First-principles data

| Crystal | Symmetry | Functional | D(EF) with spin-orbit interaction [per eV per atom] |
|---|---|---|---|
| Ba5Pd2Bi | I4/mcm | DFT (r2SCAN) | 0.84 |
| IrIn8Bi2 | P-1 | DFT (r2SCAN) | 0.37 |